Simulation summary

InGaZnO4 in R3m, No. 160 | r2SCAN0 | calculated bandgap energy: 4.0 eV [lab value: InGaZnO4 (R-3m): band gap 3.5 eV (single crystal)]
ordered CaCuP0.5As0.5 in P-6m2, No. 187, +1.6% uniaxial deformation along [1-100] | hybrid DFT (HSE06) | calculated bandgap energy: 0.6 eV
Ti2FeIr2PdAl2 in P-4m2, No. 115, (001) plane strained biaxially by -1% | LAK | calculated bandgap energy: 0.0 eV
IF3 in Cmc2_1, No. 36, at 2 GPa | HSE06+D3(BJ) | calculated bandgap energy: 2.9 eV